[r²SCAN] La2CH (R-3m, rhombohedral): volume = 20 Å³ per atom